First-principles data

According to HSE06 hybrid DFT, a sheet of SnSSe (-0.8% biaxial strain in its plane) (remark: doubtful) has an electron affinity (EA) of 5.06 eV.